When Li2CeMnCl8 (#10) is calculated with r2SCAN+U+rVV10 shifted to the HSE06 gap, the refractive index n (λ → ∞) is 1.92, the electronic dielectric constant is 3.67, the n at 589 nm is 1.83, the long-wavelength birefringence is 0.182, the birefringence at 589 nm is 0.364 and the optical absorption edge at 1 μm⁻¹ (direct transitions only) is 1.66 eV. When Y4CuAt5 (C2/m) is calculated with r2SCAN+rVV10, the Y 4d partial density of states at the Fermi level per eV per Y atom is 0.68, the Cu 3d partial density of states at the Fermi level per eV per Cu atom is 0.20 and the At 6p partial density of states at the Fermi level per eV per At atom is 0.021. When NiRhB (#216) is calculated with r²SCAN, the avg. Bader charge (Ni) is 0.20 e, the avg. Bader charge (Rh) is -0.20 e and the avg. Bader charge (B) is -0.01 e. When Ta6VMo (#139) is calculated with r²SCAN, the g(EF) is 0.93 per eV per atom. We ran r²SCAN on Ag2SnBi (#123) and found that its occupation n_4d per Ag atom is 9.8, its occupied Ag 4d band center relative to the Fermi level is -5.10 eV, its occupation n_5s per Sn atom is 1.8, its occupied Sn 5s band center relative to the Fermi level is -6.82 eV, its occupation n_5p per Sn atom is 2.7 and its occupied Sn 5p band center relative to the Fermi level is -3.34 eV. We ran r²SCAN on YAuZn11 (#12) and found that its spectral width of the indefinite-permittivity range is 0.00 eV and its average interband contribution to Im(ε) in the 800–2500 nm range is 46. We ran HSE06 on C14H20N2O (#2) and found that its calculated Eg (direct) is 5.33 eV and its bandgap calculated with spin–orbit coupling (SOC) is 5.23 eV. We ran r²SCAN on Ti8NiZn3 (#123) and found that its formation energy per atom is -0.2 eV per atom. We ran r²SCAN on FePd2Pt9 (#123) and found that its formation energy per atom is -0.1 eV per atom. When CaPd2In2 (P4/nmm) is calculated with r²SCAN, the imaginary part of the interband dielectric function at 0.5 eV is 94, the imaginary part of the interband dielectric function at 0.75 eV is 67, the imaginary part of the interband dielectric function at 1 eV is 34, the imaginary part of the interband dielectric function at 1.25 eV is 18, the imaginary part of the interband dielectric function at 1.5 eV is 14 and the imaginary part of the interband dielectric function at 2 eV is 9.6. We ran r²SCAN on Ba2Pd6AuBi (#148) and found that its ρ × λ (worst axis) is 91.2 ×10⁻¹⁶ Ω m². When Ca2TaIr4Ge3 (#115) is calculated with r²SCAN, the total DOS at the Fermi energy calculated with SOC is 0.49 per eV per atom. We ran r2SCAN+U on In3PuBr6 (P21/c) and found that its net magnetic moment μ is 0.5 μB/atom. We ran r²SCAN on TaFe4B2 (#65) and found that its NN B–B separation is 1.72 angstrom, its shortest Fe–B bond length is 2.14 angstrom and its shortest Ta–B bond length is 2.51 angstrom. We ran r²SCAN on RuRh3Al4 (#47) and found that its L* is 74, its color coordinate a* is 0.00, its CIELAB b* (+ yellow, − blue) is 2 and its C* is 2. When LaPt4Zn6 (#187) is calculated with r²SCAN, the ρ × λ (worst axis) is 34.0 ×10⁻¹⁶ Ω m². When SrSc4O6 (#63) is calculated with r²SCAN, the reflectance at 450 nm is 3 %, the reflectance at 550 nm is 25 %, the reflectance at 633 nm is 54 % and the reflectance at 650 nm is 57 %. When Y6Fe2In (#71) is calculated with r²SCAN, the g(EF) is 0.75 per eV per atom. We ran r²SCAN on Mg12RuIn6 (R-3) and found that its average interband contribution to Im(ε) in the 800–2500 nm range is 75. We ran r2SCAN shifted to the HSE06 gap on Sr5Si2N6 (#12) and found that its optical absorption edge at 1 μm⁻¹ (direct transitions only) is 3.18 eV, its calculated absorption onset energy minus bandgap is 0.18 eV, its optical absorption edge at 10 μm⁻¹ (direct transitions only) is 4.00 eV, its direct absorption coefficient at 589 nm is 0.00 per μm and its ideal solar cell efficiency for a 0.5 μm thick absorber with direct absorption only is 2.8 %. We ran r²SCAN on CaYAuSe3 (#11) and found that its V/N is 25 Å³ per atom. When La3Cu4Zn2 (#12) is calculated with r²SCAN, the avg. Bader charge (La) is 1.39 e, the avg. Bader charge (Cu) is -0.77 e and the avg. Bader charge (Zn) is -0.56 e. We ran HSE06 on AsSe2 (C2/m) and found that its calculated Eg (direct) is 1.58 eV and its bandgap calculated with spin–orbit coupling (SOC) is 1.09 eV. We ran r²SCAN on CaMg2In9 (#123) and found that its imaginary part of the interband dielectric function at 0.5 eV is 158, its imaginary part of the interband dielectric function at 0.75 eV is 111, its imaginary part of the interband dielectric function at 1 eV is 81, its imaginary part of the interband dielectric function at 1.25 eV is 50, its imaginary part of the interband dielectric function at 1.5 eV is 32 and its imaginary part of the interband dielectric function at 2 eV is 14. When Ba2FeRhO6 (#225) is calculated with r2SCAN+U, the μ0M is 0.63 T and the spin polarization at EF is -100 %. When MoFeNi2 (#139) is calculated with r²SCAN (remark: metallic, and in good metals electrons carry most of the heat), the ratio of bulk modulus to shear modulus is 2.33, the vl is 6.01 km s⁻¹, the transverse sound velocity is 3.14 km s⁻¹, the Debye sound velocity vD is 3.51 km s⁻¹, the Debye temperature is 457 K and the minimal lattice thermal conductivity (k_min) is 1.3 W/mK. We ran r²SCAN on YScZn2Sn2 (#194) and found that its 400–700 nm absorption cross section per volume of a sphere in water in the small-particle limit is 13 μm²/μm³ and its 700–1350 nm absorption cross section per volume of a sphere in water in the small-particle limit is 3.2 μm²/μm³. When FrUCl6 (#166) is calculated with r2SCAN+U, the E above hull is 0.0 meV/atom and the density is 4.02 g cm⁻³. We ran r²SCAN on AgZrTiS4 (#44) and found that its fractional change in magnetic moment per fractional change in volume is 1.49 and its K is 78.2 GPa. When LaRu2Zn2C (#123) is calculated with r²SCAN, the V/N is 16 Å³ per atom. When PaHTeBr (R3m) is calculated with r2SCAN+rVV10, the V/N is 25 Å³ per atom. When SmYO2S (#156) is calculated with r²SCAN, the electron effective mass m* is 0.68 m_0.